Ca3Al2GaSi2TaO14 (space group C2); HSE06; theoretical energy gap: 6.25 eV